1. rock salt AlN with B on 6.25% of the cation sites, stress-free, one quasi-random Al45B3N48 cell: r2SCAN meta-GGA (remark: the same calculation in r2SCAN+rVV10 missed its lab check) energy relative to the wurtzite phase 392.9 meV per formula unit